First-principles data

At the PET-OMAD-S (machine-learned potential) level, Au<sub>2</sub>In<sub>3</sub>Bi in R3m (remark: without LO-TO splitting) shows a top optical phonon of 125 cm-1.
According to DFT (PBEsol), Cd<sub>2</sub>SSe in P-4m2 (biaxially strained by +1.5% in the (001) plane) (remark: without LO-TO splitting) has a top optical phonon of 250 cm-1.
At the MACE-MPA-0 (machine-learned potential) level, MnCoCuPb in F-43m (remark: without LO-TO splitting) shows a top optical phonon of 167 cm-1.
At the PET-OMat-S (machine-learned potential) level, ScBi2RuO6 in R3 (remark: without LO-TO splitting) shows a top optical phonon of 612 cm-1.